First-principles data

## Cu (Fm-3m), Be on Cu's site at the coherent twin boundary on (111)
r²SCAN results
nearest-neighbour distance of Be at the site closest to the fault plane: 2.491 Å
Bader charge on Be in the bulk-like region far from the fault: 1.27 e
distance between Be and its closest neighboring atom, far from the fault: 2.491 Å
V_rel (far from the fault): -2.8 Å3